According to r2SCAN+U, In2 Mn1 O6 Ti1 (No. 146) has an electrons per atom (filled shells, Ti 3d) of 1.9, a band centre from the valence band top (filled shells, Ti 3d) of -4.32 eV, an electrons per atom (filled shells, O 2p) of 5.0 and a band centre from the valence band top (filled shells, O 2p) of -3.58 eV.
According to r2SCAN, Ag2 Ge2 Sc1 Y1 (No. 156) has an electrons per atom (filled shells, Y 4d) of 2.1, a band centre from the Fermi level (filled shells, Y 4d) of -2.95 eV, an electrons per atom (filled shells, Sc 3d) of 1.8, a band centre from the Fermi level (filled shells, Sc 3d) of -2.49 eV, an electrons per atom (filled shells, Ag 4d) of 9.7 and a band centre from the Fermi level (filled shells, Ag 4d) of -5.91 eV.
According to r2SCAN, Bi(SO4)F (C2/m) has an electrons per atom (filled shells, Bi 6s) of 1.9, a band centre from the valence band top (filled shells, Bi 6s) of -7.59 eV, an electrons per atom (filled shells, Bi 6p) of 1.1, a band centre from the valence band top (filled shells, Bi 6p) of -4.99 eV, an electrons per atom (filled shells, S 3p) of 1.2 and a band centre from the valence band top (filled shells, S 3p) of -6.05 eV.
According to r2SCAN, BaPtZn2 (R3m) has an electrons per atom (filled shells, Ba 5p) of 6.0, a band centre from the Fermi level (filled shells, Ba 5p) of -14.15 eV, an electrons per atom (filled shells, Pt 5d) of 9.4, a band centre from the Fermi level (filled shells, Pt 5d) of -3.23 eV, an electrons per atom (filled shells, Zn 3d) of 10 and a band centre from the Fermi level (filled shells, Zn 3d) of -7.50 eV.
At the r2SCAN level, O8 Pd1 Sn2 Sr2 (No. 12) shows an electrons per atom (filled shells, O 2p) of 5.0 and a band centre from the valence band top (filled shells, O 2p) of -2.15 eV.
According to r2SCAN, TlGeSbO6 (P-31c) has an electrons per atom (filled shells, Tl 6s) of 0.8, a band centre from the valence band top (filled shells, Tl 6s) of -5.36 eV, an electrons per atom (filled shells, Tl 6p) of 0.7, a band centre from the valence band top (filled shells, Tl 6p) of -3.08 eV, an electrons per atom (filled shells, Ge 4s) of 0.6 and a band centre from the valence band top (filled shells, Ge 4s) of -7.21 eV.
According to r2SCAN, Ge1 Ir4 La2 Sb3 (No. 115) has an electrons per atom (filled shells, La 5d) of 2.2, a band centre from the Fermi level (filled shells, La 5d) of -2.69 eV, an electrons per atom (filled shells, La 4f) of 0.2, a band centre from the Fermi level (filled shells, La 4f) of -1.95 eV, an electrons per atom (filled shells, Ir 5d) of 8.2 and a band centre from the Fermi level (filled shells, Ir 5d) of -3.04 eV.
At the r2SCAN level, Fe1 Sc3 Si3 (No. 12) shows an electrons per atom (filled shells, Sc 3d) of 1.9, a band centre from the Fermi level (filled shells, Sc 3d) of -1.83 eV, an electrons per atom (filled shells, Fe 3d) of 6.9, a band centre from the Fermi level (filled shells, Fe 3d) of -2.12 eV, an electrons per atom (filled shells, Si 3p) of 3.2 and a band centre from the Fermi level (filled shells, Si 3p) of -3.11 eV.
According to r2SCAN, Sc3 Zr2 (No. 15) has an electrons per atom (filled shells, Sc 3d) of 1.8, a band centre from the Fermi level (filled shells, Sc 3d) of -0.95 eV, an electrons per atom (filled shells, Zr 4d) of 3.2 and a band centre from the Fermi level (filled shells, Zr 4d) of -1.05 eV.
According to r2SCAN, Ag1 Cs3 F6 (No. 139) has an electrons per atom (filled shells, Cs 5p) of 5.9, a band centre from the valence band top (filled shells, Cs 5p) of -5.99 eV, an electrons per atom (filled shells, Ag 4d) of 8.9, a band centre from the valence band top (filled shells, Ag 4d) of -3.92 eV, an electrons per atom (filled shells, F 2p) of 5.7 and a band centre from the valence band top (filled shells, F 2p) of -2.35 eV.
At the r2SCAN+U level, B2 Cs2 O7 Pu1 (No. 15) shows an electrons per atom (filled shells, B 2p) of 1.1, a band centre from the valence band top (filled shells, B 2p) of -4.25 eV, an electrons per atom (filled shells, O 2p) of 4.7 and a band centre from the valence band top (filled shells, O 2p) of -2.56 eV.
According to r2SCAN, F6 Ga1 K1 Pb1 (No. 149) has an electrons per atom (filled shells, Ga 4s) of 0.4, a band centre from the valence band top (filled shells, Ga 4s) of -5.63 eV, an electrons per atom (filled shells, Ga 4p) of 0.6, a band centre from the valence band top (filled shells, Ga 4p) of -3.91 eV, an electrons per atom (filled shells, F 2p) of 5.6 and a band centre from the valence band top (filled shells, F 2p) of -2.48 eV.
At the r2SCAN level, Cu3 Y1 Zn1 (No. 107) shows an electrons per atom (filled shells, Y 4d) of 2.3, a band centre from the Fermi level (filled shells, Y 4d) of -2.36 eV, an electrons per atom (filled shells, Cu 3d) of 9.8, a band centre from the Fermi level (filled shells, Cu 3d) of -3.13 eV, an electrons per atom (filled shells, Zn 3d) of 9.9 and a band centre from the Fermi level (filled shells, Zn 3d) of -7.52 eV.
According to r2SCAN+U, MnCmO₄ (No. 141) has an electrons per atom (filled shells, O 2p) of 4.8 and a band centre from the valence band top (filled shells, O 2p) of -3.14 eV.
According to r2SCAN+rVV10, K2NiSb2 (Cmcm) has an electrons per atom (filled shells, K 3p) of 6.0, a band centre from the valence band top (filled shells, K 3p) of -15.13 eV, an electrons per atom (filled shells, Ni 3d) of 9.0, a band centre from the valence band top (filled shells, Ni 3d) of -1.23 eV, an electrons per atom (filled shells, Sb 5s) of 1.7 and a band centre from the valence band top (filled shells, Sb 5s) of -9.22 eV.
According to r2SCAN+rVV10, La4As3Se (Pmmm) has an electrons per atom (filled shells, La 5d) of 1.9, an electrons per atom (filled shells, La 4f) of 0.2, a band centre from the Fermi level (filled shells, La 4f) of -2.16 eV, an electrons per atom (filled shells, As 4s) of 1.5, a band centre from the Fermi level (filled shells, As 4s) of -10.34 eV and an electrons per atom (filled shells, As 4p) of 3.8.